Computed values

In1 Rh7 (Fm-3m) was studied in PET-OMat-S (machine-learned potential), where its modulus of rigidity (Hill average) equals 112.5 GPa, its Hill-averaged Young's modulus equals 288.4 GPa, its elastic stiffness c11 equals 321.2 GPa, its elastic stiffness c12 equals 169.6 GPa, its elastic stiffness c44 equals 146.6 GPa and its Poisson's ratio from the Hill-averaged bulk and shear moduli equals 0.282.

Within SevenNet-0 (machine-learned potential), Co1 Hg1 Rh1 Ta1 (I-4m2) (remark: doubtful: it relaxed to a cell whose proportions differ from the given one's by over 8%) is found to have a modulus of rigidity (Hill average) of 18.94 GPa, a Hill-averaged Young's modulus of 55.13 GPa, an elastic stiffness c11 of 256.2 GPa, an elastic stiffness c12 of 155.4 GPa, an elastic stiffness c13 of 206.9 GPa and an elastic stiffness c33 of 211.2 GPa.

Within MACE-MPA-0 (machine-learned potential), IrPt2AgAl4 (Pmmm) is found to have a modulus of rigidity (Hill average) of 52.91 GPa, a Hill-averaged Young's modulus of 145.0 GPa, a Poisson's ratio from the Hill-averaged bulk and shear moduli of 0.370, a polycrystalline longitudinal elastic wave velocity vl of 4.765 km s⁻¹, a polycrystalline transverse sound velocity of 2.165 km s⁻¹ and a Debye temperature (elastic) of 296.8 K.

Mo1 Ni4 Pt4 (I4/mmm) was studied in EAM (force field), where its modulus of rigidity (Hill average) equals 47.83 GPa, its Hill-averaged Young's modulus equals 133.1 GPa, its elastic stiffness c11 equals 304.1 GPa, its elastic stiffness c12 equals 111.7 GPa, its elastic stiffness c13 equals 184.5 GPa and its elastic stiffness c33 equals 272.4 GPa.

Br2 Cl1 K3 (P-3m1) was studied in r²SCAN, where its modulus of rigidity (Hill average) equals 9.19 GPa, its Hill-averaged Young's modulus equals 23.34 GPa, its elastic stiffness c11 equals 28.50 GPa, its elastic stiffness c12 equals 9.09 GPa and its elastic stiffness c13 equals 13.07 GPa.

Within PET-OMat-S (machine-learned potential), Co2 Ni3 Pd3 (Pm) is found to have a modulus of rigidity (Hill average) of 74.54 GPa, a Hill-averaged Young's modulus of 195.2 GPa, a Poisson's ratio from the Hill-averaged bulk and shear moduli of 0.309, a polycrystalline longitudinal elastic wave velocity vl of 5.170 km s⁻¹, a polycrystalline transverse sound velocity of 2.718 km s⁻¹ and a Debye temperature (elastic) of 388.7 K.

Within MACE-MPA-0 (machine-learned potential), Ag2 Al4 Ti1 (R-3m) is found to have a modulus of rigidity (Hill average) of 36.61 GPa, a Hill-averaged Young's modulus of 96.14 GPa, an elastic stiffness c11 of 138.1 GPa, an elastic stiffness c12 of 63.85 GPa, an elastic stiffness c13 of 52.75 GPa and an elastic stiffness c33 of 157.2 GPa.

Within SevenNet-l3i5 (machine-learned potential), Ba1 S4 Zr1 (C2/c) is found to have a modulus of rigidity (Hill average) of 7.43 GPa, a Hill-averaged Young's modulus of 20.28 GPa, a Poisson's ratio from the Hill-averaged bulk and shear moduli of 0.365, a polycrystalline longitudinal elastic wave velocity vl of 3.317 km s⁻¹, a polycrystalline transverse sound velocity of 1.531 km s⁻¹ and a Debye temperature (elastic) of 163.2 K.

Ca1 Se5 Sn4 (R-3m) was studied in PET-OMat-S (machine-learned potential), where its modulus of rigidity (Hill average) equals 24.50 GPa, its Hill-averaged Young's modulus equals 62.52 GPa, its elastic stiffness c11 equals 76.47 GPa, its elastic stiffness c12 equals 24.98 GPa, its elastic stiffness c13 equals 37.10 GPa and its elastic stiffness c33 equals 66.89 GPa.

Within PET-MAD-S 1.6 (machine-learned potential), ZrSnS2Se2 (Cm) is found to have a modulus of rigidity (Hill average) of 23.16 GPa, a Hill-averaged Young's modulus of 58.14 GPa, a Poisson's ratio from the Hill-averaged bulk and shear moduli of 0.255, a polycrystalline longitudinal elastic wave velocity vl of 3.877 km s⁻¹, a polycrystalline transverse sound velocity of 2.222 km s⁻¹ and a Debye temperature (elastic) of 249.7 K.

Within MACE-MPA-0 (machine-learned potential), Ag6 Br1 Cl1 O2 (Cmmm) (remark: doubtful) is found to have a modulus of rigidity (Hill average) of 8.43 GPa, a Hill-averaged Young's modulus of 24.15 GPa, a Poisson's ratio from the Hill-averaged bulk and shear moduli of 0.432, a polycrystalline longitudinal elastic wave velocity vl of 3.167 km s⁻¹, a polycrystalline transverse sound velocity of 1.092 km s⁻¹ and a Debye temperature (elastic) of 139.4 K.

Within MACE-MPA-0 (machine-learned potential), Cs1 S8 Y5 (C2/m) is found to have a modulus of rigidity (Hill average) of 20.51 GPa, a Hill-averaged Young's modulus of 51.37 GPa, a Poisson's ratio from the Hill-averaged bulk and shear moduli of 0.253, a polycrystalline longitudinal elastic wave velocity vl of 4.180 km s⁻¹, a polycrystalline transverse sound velocity of 2.405 km s⁻¹ and a Debye temperature (elastic) of 262.2 K.

ZrS2 (R-3m) was studied in LDA, where its modulus of rigidity (Hill average) equals 19.20 GPa, its Hill-averaged Young's modulus equals 50.03 GPa, its elastic stiffness c11 equals 144.7 GPa, its elastic stiffness c12 equals 31.35 GPa and its elastic stiffness c13 equals 14.25 GPa.

Within GGA-PBEsol, Al3 As7 Ga3 In1 (R3m) is found to have a modulus of rigidity (Hill average) of 38.36 GPa, a Hill-averaged Young's modulus of 96.83 GPa, an elastic stiffness c11 of 125.4 GPa, an elastic stiffness c12 of 41.80 GPa and an elastic stiffness c13 of 35.01 GPa.

Within PET-OMat-S (machine-learned potential), Pt3 Ru1 Si4 Sr2 (P-4m2) is found to have a modulus of rigidity (Hill average) of 52.42 GPa, a Hill-averaged Young's modulus of 136.5 GPa, an elastic stiffness c11 of 183.8 GPa, an elastic stiffness c12 of 86.04 GPa, an elastic stiffness c13 of 86.59 GPa and an elastic stiffness c33 of 152.9 GPa.

Al1 Cu1 In4 Te8 (P-42m) was studied in PET-OMat-S (machine-learned potential), where its modulus of rigidity (Hill average) equals 13.44 GPa, its Hill-averaged Young's modulus equals 33.77 GPa, its elastic stiffness c11 equals 34.32 GPa, its elastic stiffness c12 equals 16.25 GPa, its elastic stiffness c13 equals 18.23 GPa and its elastic stiffness c33 equals 33.81 GPa.